H-covered InN(0001)-2×2 with N adatoms, reaction Al(CH3)3(g) + H* → Al(CH3)2* + CH4(g) (exchange with a surface group; the molecule's C atom bonds to the surface group's H atom, and the rest of the molecule stays on the surface) at a surface N adatom, 1.30 nm² cell by transition-state theory on RPBE//r2SCAN+rVV10 (remark: not checked against measurements) => log rate (base 10, s⁻¹ per free site) with the gas at 1 Torr as the initial state, at 550 °C -0.8, log rate (base 10, s⁻¹ per free site) with the gas at 1 Torr as the initial state, at 700 °C -0.6, log10 of the rate coefficient in s⁻¹ for the barrier crossing out of an intermediate at 400 °C 1.1, log10 of the rate coefficient in s⁻¹ for the barrier crossing out of an intermediate at 550 °C 3.3, log10 of the rate coefficient in s⁻¹ for the barrier crossing out of an intermediate at 700 °C 4.9